Computed values

r²SCAN gives an ordered alloy with Mg on 1 of 16 Si sites in Si (Fd-3m) (neutral Si15Mg cell of symmetry F-43m, in shear on (111) along [11-2], other stresses relaxed) an ε⊥ (normal to the slip plane) at shear strain γ = 21% of 0.0 %, an ε⊥ (normal to the slip plane) at shear strain γ = 24.5% of 0.0 %, an ε⊥ (normal to the slip plane) at shear strain γ = 28% of -0.2 %, an ε⊥ (normal to the slip plane) at shear strain γ = 31.5% of -0.3 %, an ε⊥ (normal to the slip plane) at shear strain γ = 35% of -0.6 % and an ε⊥ (normal to the slip plane) at shear strain γ = 38.5% of -0.9 %.